First-principles data

[r2SCAN+D3(BJ)] Hf2Zr3S10, As(S) (site 1 of 5) in a sheet, 5% As: work function φ = 6.3 eV